Computed values

HSE06 (partly with r²SCAN force constants) + T-matrix and Boltzmann transport run on wurtzite BeO (P63mc), Cr on Be's site, charge -1, 5 unpaired electrons, no free-carrier scattering, 1e20 defects/cm³ (remark: the same calculation in r2SCAN missed its lab check on dopants that give free carriers; the defect's scattering is probably a little low; leaves out scattering by the defect's spin or reorientation) finished: phonon thermal conductivity normal to the c-axis at 300 K = 155 W/m·K, κ_L ∥ c at 300 K = 163 W/m·K
HSE06 (partly with r²SCAN force constants) + T-matrix and Boltzmann transport run on zinc-blende AlP, oxygen replacing phosphorus, 1×10²⁰ cm⁻³ defects in the +1 charge state, O displaced from the lattice site on relaxation, without phonon–carrier scattering (remark: the same calculation in r2SCAN missed its lab check on dopants that give free carriers) finished: lattice thermal conductivity at 300 K with defect scattering from the mass difference only = 94.6 W/m·K
r²SCAN + T-matrix and Boltzmann transport run on 3C-SiC, nickel in an interstitial position, with 1 × 10²⁰ cm⁻³ of charge-neutral defects (remark: this method missed its lab check; may not be converged in the phonon mesh) finished: lattice thermal conductivity at 300 K with defect scattering from force-constant changes only (defect mass neglected) = 350 W/m·K
HSE06 (partly with r²SCAN force constants) + T-matrix and Boltzmann transport run on diamond (C), substitutional lithium dopant, charge state +1, 2 unpaired electrons, off-center Li, free-carrier scattering neglected (remark: the same calculation in r2SCAN missed its lab check on dopants that give free carriers; leaves out scattering by the defect's spin or reorientation; from a small supercell, whose images affect the defect strongly; rough, as a distortion around the defect is nearly unstable) finished: lattice thermal conductivity at 300 K for a defect concentration of 1 × 10¹⁷ cm⁻³ = 2600 W/m·K, lattice thermal conductivity at 300 K for a defect concentration of 1 × 10¹⁸ cm⁻³ = 2450 W/m·K, k_L (300 K, defect conc. 1e19 cm⁻³) = 1710 W/m·K, lattice thermal conductivity (LTC) with 1 × 10^20 defects/cm^3 at T = 300 K = 714 W/m·K, lattice thermal conductivity (LTC) with 1 × 10^21 defects/cm^3 at T = 300 K = 251 W/m·K
PBEsol (partly with r²SCAN force constants) + T-matrix and Boltzmann transport run on wurtzite AlN, tungsten replacing aluminum, defect charge +3, conc. 1E20 cm-3, w/o free-carrier scattering, directional avg. (remark: the same calculation in r2SCAN missed its lab check on dopants that give free carriers) finished: lattice thermal conductivity at 300 K with defect scattering from the mass difference only = 112 W/m·K
PBEsol (partly with r²SCAN force constants) + T-matrix and Boltzmann transport run on rutile SnO2 (P42/mnm, No. 136), scandium replacing tin, defect charge -1, conc. 1E20 cm-3, w/o free-carrier scattering, directional avg. (remark: the same calculation in r2SCAN missed its lab check on dopants that give free carriers; the defect's scattering is probably a little low) finished: lattice thermal conductivity κ_L at 300 K including only the force-constant perturbation of the defect = 35.5 W/m·K
HSE06 (partly with r²SCAN force constants) + T-matrix and Boltzmann transport run on MgO (Fm-3m), Gd on Mg's site, charge +1, no free-carrier scattering, 1e20 defects/cm³ (remark: the same calculation in r2SCAN missed its lab check on dopants that give free carriers) finished: lattice thermal conductivity at 300 K with defect scattering from the mass difference only = 43.1 W/m·K
PBEsol (partly with r²SCAN force constants) + T-matrix and Boltzmann transport run on zinc-blende BP, tantalum replacing boron, neutral defect with 2 unpaired electrons (remark: the same calculation in r2SCAN missed its lab check; leaves out scattering by the defect's spin or reorientation; from a small supercell, whose images affect the defect strongly) finished: lattice thermal conductivity at 300 K for a defect concentration of 1 × 10¹⁷ cm⁻³ = 489 W/m·K, lattice thermal conductivity at 300 K for a defect concentration of 1 × 10¹⁸ cm⁻³ = 451 W/m·K, k_L (300 K, defect conc. 1e19 cm⁻³) = 300 W/m·K, lattice thermal conductivity (LTC) with 1 × 10^20 defects/cm^3 at T = 300 K = 103 W/m·K